DFT results

* Sn2Si3C4Ge (space group No. 8), N replacing C (site 4 of 4), 1 in 12: r²SCAN ΔE_sub -0.2 eV